First-principles data

B_C with additional H in the near-interface region of SiO₂/4H-SiC(112̄0) (depth 2.2 Å in 4H-SiC, interface 1) was studied in r²SCAN (remark: one site in one model; one charge is only metastable; the passivant doesn't stay bonded at the defect; the same calculation in HSE06 missed its lab check), where its position of the -1/-2 charge transition level relative to the valence-band maximum of 4H-SiC equals 3.10 eV.